Computed values

Q: What does DFT-r2SCAN give for orthorhombic Al2PSb in Pmc2_1, No. 26 (uniaxial strain ε = +2.4% along [001]) (remark: doubtful)?
A: The mean clamped-ion dielectric constant is 9.065 and the zero-frequency electronic refractive index (directional average) is 3.011.

Q: What does DFT-r2SCAN give for tetragonal AgK2SbO4 in I-4, No. 82 (remark: doubtful)?
A: The mean clamped-ion dielectric constant is 3.311 and the zero-frequency electronic refractive index (directional average) is 1.820.